First-principles data

Cs2AgMnTe4 (I-4m2, no. 119)
functional: PBE
magnetic polarisation J (μ_0M) from DFT-PBE: 0.00 T